First-principles data

VZrTaN3 (P-6) (on the lattice of TaNbVN3) was studied in PBEsol+DMFT, where its largest long-lived d-shell local moment in the paramagnetic state equals 0.176 Bohr magnetons, its largest instantaneous d-shell moment m_inst equals 1.700 Bohr magnetons and its quasiparticle mass enhancement equals 1.157.
Within PBEsol+DMFT, Rh3La2Ge (R-3m) is found to have a largest long-lived d-shell local moment in the paramagnetic state of 0.042 Bohr magnetons, a largest instantaneous d-shell moment m_inst of 1.204 Bohr magnetons and a quasiparticle mass enhancement of 1.060.
Within DFT (PBEsol), CsPbCO3F (P-6m2) is found to have an E_form of -1.86 eV atom⁻¹.
Within AK13, Be3N2 (P6_3/mmc) is found to have a relative permittivity ε_r (electronic contribution, averaged over directions) of 4.447, an isotropically averaged refractive index n(λ → ∞) of 2.109 and a birefringence Δn (n_e − n_o) of 0.135.
Within r²SCAN+rVV10, ZnSbP (P3m1) is found to have a lowest ω_opt(Γ) (< 0 if imaginary) of 75.59 cm-1.
NbMoAg2Al4 (P-4m2) was studied in DFT (PBEsol) (remark: without LO-TO splitting), where its top zone-centre optical mode equals 380 cm-1.
PbMg2SiSb4 (I-4) was studied in DFT (PBEsol), where its E_form equals 0.00 eV atom⁻¹.
Within DFT (PBEsol), SrO2 (C2/c) (at 10 GPa) is found to have a computed lowest direct bandgap of 2.630 eV.